| compound | space group | method | remark | result |
|---|---|---|---|---|
| G-phase V6Ni16Si7(111) surface | - | r2SCAN meta-GGA | - | surface energy 2.3 J/m2 |
| AlSiCN | P3m1, No. 156 | G0W0@r²SCAN | - | computed least direct gap by G0W0 with spin-orbit coupling 5.83 eV; computed excess of the least direct gap over the band gap by G0W0 with spin-orbit coupling 0.91 eV |
| neodymium aluminum oxide | Imma, No. 74 | DD-r²SCANH | 4f levels left out | excess of the least direct gap over the band gap by DD-r2SCANH 0.05 eV |
| BaLa2ZnSe4S | I4/mcm | r²SCAN+rVV10 | - | bulk modulus 58 GPa |
| InSbO4 | P4/m | GGA-PBEsol | - | formation energy -1.5 eV/atom |
| Ca5Cu2Ga2As4S2 | R3m, No. 160 | HSE06 hybrid DFT | - | computed band gap 0.4 eV |
| GeTa2O6 | P-1, No. 2 | r2SCAN meta-GGA | - | density 7.76 g/cm³; energy above competing phases 21 meV/atom; cohesive energy 6.78 eV/atom |
| In3O4 | Fd-3m | r2SCAN meta-GGA | - | net magnetic moment 0.0 μB/atom |